beryllium zinc sulfide (BeZn4S5) (R3m, no. 160), (11-20) face, thickness t = 3.7 Å / GAM (remark: doubtful: it includes the strain energy of another functional's geometry) / surface energy per unit area: 0.24 J m⁻²
In4P3As (11-20) surface (P3m1, no. 156), thickness t = 4.2 Å / r2SCAN / surface energy per unit area: 0.52 J m⁻²
thallium manganese tin telluride (Tl2MnSnTe4) (I-42m, no. 121), (100) face, thickness t = 8.4 Å / HISS (remark: not the ground state; doubtful: it includes the strain energy of another functional's geometry) / surface energy per unit area: 0.15 J m⁻²
TaNb4CN4 (110) surface (I4mm, no. 107), thickness t = 8.8 Å / HSEsol (remark: doubtful: it includes the strain energy of another functional's geometry) / surface energy per unit area: 1.65 J m⁻²
Pt5AgZn6 (Cmmm), (010) surface, 12.0 Å film / r2SCAN / surface energy per unit area: 1.67 J m⁻²
FeRh2Pt (I-4m2), (100) surface, 3.8 Å film / SevenNet-0 (machine-learned potential) / surface energy per unit area: 1.79 J m⁻²
InAu2SbBi2 (R3m), (11-20) surface, 4.7 Å film / HSE06 (remark: doubtful: it includes the strain energy of another functional's geometry) / surface energy per unit area: 0.34 J m⁻²
barium magnesium silver silicide (BaMg2AgSi) (I4mm, no. 107), (100) face, thickness t = 6.8 Å / PBEsol / surface energy per unit area: 0.91 J m⁻²
AgIn4 intermetallic (I4/mmm, no. 139), (110) face, thickness t = 9.3 Å / PBEsol / surface energy per unit area: 0.51 J m⁻²
Mg5In intermetallic (Amm2, no. 38), (100) face, thickness t = 4.8 Å / r2SCAN / surface energy per unit area: 0.79 J m⁻²
TiTa2W4 intermetallic (C2/m, no. 12), (001) face, thickness t = 14.2 Å / optPBE-vdW (remark: doubtful: it includes the strain energy of another functional's geometry) / surface energy per unit area: 3.42 J m⁻²
WC-type HfS (P-6m2), (11-20) surface, 6.7 Å film / PBEsol / surface energy per unit area: 2.05 J m⁻²
cerium cobalt carbide (CeCoC2) (Cc, no. 9), (010) face, thickness t = 13.0 Å / r2SCAN / surface energy per unit area: 1.45 J m⁻²
Mg3PtPd intermetallic (Cmcm, no. 63), (001) face, thickness t = 9.1 Å / HSE06 (remark: doubtful: it includes the strain energy of another functional's geometry) / surface energy per unit area: 1.09 J m⁻²
Ba3MgAg2 (P4/mmm), (110) surface, 11.4 Å film / MS-B86bl (remark: doubtful: it includes the strain energy of another functional's geometry) / surface energy per unit area: 0.35 J m⁻²
Fe5Pt4Pd intermetallic (P2/m, no. 10), (110) face, thickness t = 6.9 Å / HSE12s (remark: doubtful: it includes the strain energy of another functional's geometry) / surface energy per unit area: 1.73 J m⁻²
Ca5Mg4Y (P4/mmm), (101) surface, 15.2 Å film / r2SCAN / surface energy per unit area: 0.72 J m⁻²
MgScAu2Si2 (P-6m2), (11-20) surface, 8.4 Å film / HSE06 (remark: doubtful: it includes the strain energy of another functional's geometry) / surface energy per unit area: 1.41 J m⁻²
CaCu2Al (R3m), (11-20) surface, 10.4 Å film / r2SCAN / surface energy per unit area: 1.19 J m⁻²
Mn4GaAl (Cmmm), (100) surface, 3.9 Å film / SevenNet-l3i5 (machine-learned potential) / surface energy per unit area: 1.57 J m⁻²
PtZnIn intermetallic (F-43m, no. 216), (110) face, thickness t = 8.7 Å / TM (remark: doubtful: it includes the strain energy of another functional's geometry) / surface energy per unit area: 1.16 J m⁻²
HfWSi (Pnma), (100) surface, 10.3 Å film / PBEsol / surface energy per unit area: 3.41 J m⁻²
GdPdIn intermetallic (P-62m, no. 189), (10-10) face, thickness t = 19.7 Å / PBEsol / surface energy per unit area: 1.39 J m⁻²
vanadyl molybdate (010) surface (Cm, no. 8), thickness t = 3.7 Å / MACE-MPA-0 (machine-learned potential) / surface energy per unit area: 0.17 J m⁻²